Sc2Pt4Zn3 [C2/m]; LDA (remark: doubtful: it includes the strain energy of another functional's geometry); formation energy: -0.85 eV/atom